First-principles data

r2SCAN gives an O atom (bonded to 1 In and 3 Zn; 3.57 Å from the defect) at interstitial H (charge -1; as H on metal; nearest metals Zn at 1.6 Å, Zn at 1.8 Å, Zn at 2.3 Å, Zn at 3.1 Å and In at 3.3 Å) in amorphous In-Zn oxide (In:Zn = 1:2) (remark: not checked against measurements; a learned potential made the glass; usually not the lowest form at this charge; includes a lasting rearrangement of the glass; without the cell's charged background, about 0.2 eV higher per unit of positive charge; with the core hole its sign may differ) an initial-state O 1s core-level binding energy shift relative to the O average in the defect-free film of -0.30 eV and a defect-induced initial-state shift in the O 1s binding energy of the same atom of -0.13 eV.
LAK on r²SCAN geometries predicts that an In atom (bonded to 5 O; 2.84 Å from the defect) at interstitial H (charge -1; as a hydroxyl; nearest metals Ga at 2.4 Å, In at 2.6 Å, In at 2.8 Å, Ga at 2.8 Å and In at 2.8 Å) in a-InGaZnO4 at a low density of 5.53 g/cm³ (remark: such values missed their lab check, which had only other elements; a learned potential made the glass; the structure isn't a minimum in HSE06; metals trap two of the electrons, and in HSE06 such forms are almost never as stable as charge +1; includes a lasting rearrangement of the glass) has a QCC C_Q for In-115 of 259 MHz.
r²SCAN+rVV10 gives an isolated slab with 8 metal-atom layers built from bulk P21/c ZrO2 in the (-101) orientation (3 O adsorbed as peroxide per 35 Å² cell on each surface) (remark: not checked against measurements) a cation sublattice layer spacing L1–L2 (L1 at the surface, both faces averaged) of 2.066 Å, a cation sublattice layer spacing L2–L3 (L1 at the surface, both faces averaged) of 2.000 Å, a cation sublattice layer spacing L3–L4 (L1 at the surface, both faces averaged) of 1.989 Å and a cation sublattice layer spacing L4–L5 (L1 at the surface, both faces averaged) of 1.993 Å.
PBE0-D3(BJ) gives the gas-phase reaction Al(N(CH3)2)2(EtCp) → Al(cyclo[C(CH2CH2)CHCHCHCH])(N(CH3)2) + HN(CH3)2 (remark: not checked against measurements) a ΔH_298K of reaction of 135.5 kJ/mol and an entropy change of the reaction at 298 K and 1 bar of 165 J/(mol K).
ωB97M-V//ωB97X-D3(BJ) predicts that the gas-phase dissociation ZrMeCl3⁺ → ZrMeCl2⁺ + Cl (remark: not checked against measurements) has a dissociation energy at 0 K of 2.76 eV.
PBEsol gives polar orthorhombic Hf0.5Zr0.5O2 (space group 29) with cation-site La at 12.5% and compensating O vacancies on 3.12% of the O sublattice ((111) layer biaxially strained by 0%, one Hf14Zr14La4O62 quasirandom cell, no configurational averaging) (remark: not checked against measurements) a cell length a of 5.265 Å, a cell parameter b of 5.121 Å and a c-axis lattice parameter of 5.161 Å.
HSE06 ΔSCF on r²SCAN geometries predicts that a vacancy–Ge defect pair (V_{Ga}–Ge_{Ga}) in beta-gallium oxide in C2/m, No. 12 (charge -2, on the Ga site with 4 O at 1.84 to 1.87 Å, atom: Ge with 6 O at 1.85 to 1.94 Å, part of the defect) (remark: such values missed their lab check) has a Ge 2p core-level binding energy shift relative to substitutional Ge on the Ga site in charge state +1 of -1.89 eV.
HSE06 gives a Si dangling bond (backed by three Si) near the interface of HfO2/SiO2 on Si(001) (model 2) (0.6 Å into the Si from interface 1, the upper (001) face of Si against SiO2, total charge 0, reaction: Si• + H2 → Si-H + H) (remark: one path at one site in one model; this method missed its lab check) a formation energy of the initial state from the neutral dangling bond and gas-phase H2 of 0.00 eV, an ETS relative to neutral DB + H2(g) of 1.14 eV and a reaction energy referenced to isolated reactants, with the products fully separated of 1.08 eV.
r2SCAN gives wurtzite Al0.75Sc0.25N with Y on 2.08% of the cation sites (stress-free, one quasi-random Al35Sc12YN48 cell) a piezoelectrically stiffened longitudinal sound velocity along the c axis of 9.24 km/s.
CCSD(T)//ωB97X-D3(BJ) gives the gas-phase DEA reaction SnHCl2 + e⁻ → SnHCl⁻ + Cl (remark: not checked against measurements) a thermochemical threshold Eth(0 K) of 0.97 eV.
transition-state theory with Eckart tunneling on r²SCAN-D4//ωB97X-D3(BJ) gives the gas-phase reaction HfCl4 + SiH3OSiOSiH3 → Hf(SiCl(OSiH3)2)Cl3 (second reactant: a molecular model of a twofold Si, which is a silylene; surface modeled: silica) (remark: not checked against measurements; overstated, as the saddle lies below the reactants) a log₁₀ of the second-order rate constant (cm³ molecule⁻¹ s⁻¹) in the infinite-pressure limit at 100 °C of -9.7, a log₁₀ of the second-order rate constant (cm³ molecule⁻¹ s⁻¹) in the infinite-pressure limit at 200 °C of -10.2, a log₁₀ of the second-order rate constant (cm³ molecule⁻¹ s⁻¹) in the infinite-pressure limit at 300 °C of -11.1 and a log₁₀ of the second-order rate constant (cm³ molecule⁻¹ s⁻¹) in the infinite-pressure limit at 400 °C of -11.7.
DD-RSH-CAM predicts that the F interstitial in 1T-hafnium disulfide in P-3m1, No. 164 (remark: a lower state may be missing; this method missed its lab check) has a trap level Et − Ev (+/−) of 0.76 eV and a trap depth Ec − Et (+/−) of 1.28 eV.
r²SCAN+rVV10 on rev-vdW-DF2 geometries predicts that an ordered monolayer of the silanetriol C6H8O3Si (O-H* + R-Si(OH)3 → O-Si(OH)2R* + H2O, R = phenyl) on hydroxyl-covered (0001) plane of α-phase Al2O3 with 15.3 × 10¹⁴ bridging OH groups per cm² (grafting density 5.11 molecules/nm², 2 per simulation cell) (remark: this kind of calculation missed its lab check; such changes were mostly too negative; the silanes aren't cross-linked) has a change in work function after coating, taken as the vacuum-level step with band bending neglected of 1.22 eV.
RPBE on r²SCAN geometries predicts that vacancy-mediated migration of Cu in tantalum disilicide (TaSi2) in P6222, No. 180 (occupying the Ta lattice site, associated with a missing Ta atom) (remark: not checked against measurements) has a binding energy of the solute–vacancy pair (positive values mean binding) of 0.11 eV.
r2SCAN predicts that Te-doped polar orthorhombic HfO2 (Pca2₁) with Te on 12.5% of cation sites (zero stress, single Hf28Te4O64 SQS, single domain, axis 1 ∥ long axis, axis 3 ∥ P (fluorite reference)) (remark: not checked against measurements) has a stiffness matrix element C44 of 95 GPa, a stiffness matrix element C55 of 91 GPa and a stiffness matrix element C66 of 114 GPa.
r²SCAN+rVV10 predicts that lone manganese atom on a free-standing one-layer 1T-ZrS2 membrane with one missing S atom in the top face (deposited from above, final relaxed position) (remark: this method missed its lab check) has a height relative to the layer mid-plane (negative below) of 2.06 Å.
B3LYP-D4/C-PCM gives the transition state in the aqueous cleavage of the Ga-N bond of Ga(OH)2(H2O)-NH2 (a cluster model of GaN) by OH⁻ (3 further explicit waters, etchant at 1 mol/L, hydrolysis; at this point: Ga-N breaks) a d(Ga–N) for the bond to the leaving group of 2.915 Å and a magnitude of the imaginary frequency ν‡ of 48 cm-1.
ωB97X-D3(BJ) gives the transition state for gas-phase ligand exchange between SiHCl3 and Si2H6 to give SiH2Cl2 and SiH3SiH2Cl (singlet PES) an incipient Si–Cl bond distance of 2.46 Å and a Mayer bond order of the incipient Si···Cl bond of 0.51.
HSE06 on r²SCAN geometries predicts that a Zn atom (bonded to 4 O; 3.58 Å from the defect) at an O vacancy (charge +2; the missing O was bonded to 1 In and 3 Zn; nearest metals Zn at 2.0 Å, Zn at 2.0 Å, Zn at 2.3 Å, In at 2.4 Å and In at 3.3 Å) in amorphous In-Ga-Zn oxide (In:Ga:Zn = 1:1:2) (remark: such values missed their lab check; a learned potential made the glass; includes a lasting rearrangement of the glass) has a zinc-67 quadrupolar coupling C_Q of -33.0 MHz.
rev-vdW-DF2 predicts that the reaction CH3CH2CH2* → CH3CHCH2* + H* on Si-terminated tetragonal WSi2(112) (remark: this method missed its lab check; the barrier may be too low, as DFT didn't follow the whole path) has an ETS − EIS, with the adsorbed reactant as initial state of 1.74 eV.
CCSD(T)//ωB97X-D3(BJ) gives the gas-phase DEA reaction CoH2F + e⁻ → CoH2⁻ + F (remark: not checked against measurements; some of this molecule's thresholds have a large triples correction; a ground state's spin is unsure; a species has a lower, rearranged form) a thermochemical threshold Eth(0 K) of 2.22 eV.
rev-vdW-DF2//r²SCAN+rVV10 predicts that the reaction O-H* + HfCl4 → O-HfCl3* + HCl at a full inhibitor layer of trimethoxy(propyl)silane (bound by Si(nPr)(OMe)3 + H* → SiC5H13O2* + CH4O; 2.8 per nm²), less one molecule per cell, on a-SiO2 with a surface OH coverage of 4.1 per nm² (1.45 nm² surface unit cell) (remark: not checked against measurements; an unconfirmed saddle; one patch of a glass that a learned potential made; the slab has a lower form) has a transition-state energy relative to the separated reactants of -0.63 eV, an energy barrier with respect to the adsorbed state of 0.41 eV and a shift of the transition-state energy by the inhibitor, inhibited less uninhibited surface, each at its best site of -0.16 eV.
scalar-relativistic CCSD(T) gives an isolated neutral O–F atom pair (lowest-lying state found, measured from the free-atom dissociation limit) (remark: not checked against measurements; the basis may hold a barely bound electron too tightly) a V(r = 0.7 Å) of 48.49 eV.
r²SCAN-D4//ωB97X-D3(BJ) predicts that gaseous BHEt2 (name: diethylborane) (remark: this method's mean absolute error is over its lab check's limit) has an ionisation energy (vertical) of 9.91 eV.